DFT results

Ga6N5As (Cm, No. 8) / PET-OMat-S (machine-learned potential) / volume 13.3 Å³/atom
HfTi2SrO6 (R32, No. 155) / SevenNet-0 (machine-learned potential) / volume 11.8 Å³/atom
W2S3Se (Pmn21) / r2SCAN+D3(BJ) / volume 18.6 Å³/atom
ordered Na0.5Li0.5Ga4 (C2/m, No. 12) / DFT-PBEsol / volume 19.3 Å³/atom
CoMnY2O6 (P-6m2, No. 187), (11-20) biaxial strain, ε = -1% / DFT-PBEsol (remark: not the ground state; doubtful: the cells may differ in a second way, such as a distortion that only some of them made, so their differences needn't come from the stated change) / volume 12.0 Å³/atom
cubic perovskite NiKF3 / MACE-MPA-0 (machine-learned potential) / volume 13.5 Å³/atom
BiCo2Dy5 (I4/mcm, No. 140) / DFT-PBE / volume 25.0 Å³/atom
Zr2CaSrO6 (P4/mmm, No. 123) / MACE-MPA-0 (machine-learned potential) / volume 14.6 Å³/atom
AlGa3In2P6 (Cm, No. 8) / DFT-PBEsol / volume 21.8 Å³/atom
ordered GeS0.125Se0.875 (Pm, No. 6) / rev-vdW-DF2 / volume 23.3 Å³/atom
ZnSn2CdO4 (Pmm2, No. 25), at a pressure of 6 GPa / r2SCAN+D3(BJ) / volume 14.5 Å³/atom
SrSbBr (Fdd2, No. 43) / PET-MAD-S 1.6 (machine-learned potential) / volume 35.4 Å³/atom